When a (40-1)-oriented BaMg3GeN4 surface (Cm) is calculated with DFT (r2SCAN) (remark: may be polar), the γ_surf is 1.28 J/m^2. When the (104) surface of Ba3LaTl4 (P4/mmm) is calculated with DFT (r2SCAN), the γ_surf is 0.54 J/m^2. When a (10-10)-oriented Zr2RuGa3 surface (P6_3/mmc) is calculated with DFT (r2SCAN), the γ_surf is 1.55 J/m^2. When a (001)-oriented Zr2As3Se surface (P4mm) is calculated with DFT-PBEsol, the γ_surf is 0.68 J/m^2. When a (0001)-oriented La3BeCrS7 surface (P6_3) is calculated with DFT (r2SCAN), the γ_surf is 0.67 J/m^2. We ran r2SCAN+rVV10 on the (010) face of CaH4P2O8 (calcium dihydrogen phosphate) (P-1) and found that its γ_surf is 0.47 J/m^2. We ran DFT (r2SCAN) on the (310) surface of Th3Si2 (P4/mbm) and found that its γ_surf is 1.42 J/m^2. When a (001)-oriented LuRu2Si2 surface (I4/mmm) is calculated with DFT (r2SCAN), the γ_surf is 1.65 J/m^2. When a (21-30)-oriented CaZn4O5 surface (P3m1) is calculated with DFT (r2SCAN), the γ_surf is 0.82 J/m^2. We ran r2SCAN+U on a (10-11)-oriented NiTiF6 surface (R-3) and found that its γ_surf is 0.59 J/m^2. We ran DFT (r2SCAN) on the (11-1) surface of LiAg3O4 (P-1) and found that its γ_surf is 0.74 J/m^2. When a (001)-oriented Sc5GeTe5 surface (C2/m) is calculated with r2SCAN+rVV10, the γ_surf is 0.68 J/m^2.